At the PBEsol level, AlGaIn2N4 (#6) shows a formation energy referenced to the Pm phases of Ga3AlN4 and In3AlN4 of -1.855 meV atom⁻¹.